Calculated properties

| Formula | Case | Method | Remark | Mean ICOHP of the intact O–Hf back bonds after modification, for surface O bonded to 1 added H [eV] |
|---|---|---|---|---|
| rearranged F-bearing amorphous HfO₂ surface at an adsorbed HF coverage of 6.7 nm⁻² | surface unit cell of 1.20 nm² | r2SCAN+rVV10 | a rebuilt layer, which a real surface needn't reach; from a provisional projection; one patch of a glass that a learned potential made | -3.29 |